Calculated properties

formula, space group, case, method, remark, formation enthalpy [eV]
TiCoNi2Al4, P4/mmm, "neutral Co-on-Al antisite, 32-atom cell, from the pure elements", r2SCAN meta-GGA, -, 1.04
ScPS4, -, "neutral S vacancy (site 2 of 4) in a sheet, 36-atom cell, from the pure elements", r2SCAN meta-GGA, -, 1.35
tetragonal Ga3NP2, I-4m2, "neutral native gallium interstitial, 30-atom supercell, referenced to the pure elements", DFT (PBEsol), -, 1.42
tetragonal Mg5LaY2, I4/mmm, "neutral yttrium vacancy, 40-atom supercell, referenced to the pure elements", rMS-RPBEl, doubtful: it includes the strain energy of another functional's geometry, 1.38